Au₈Zn₂Si (Immm) by r²SCAN → volume 17.1 Å³/atom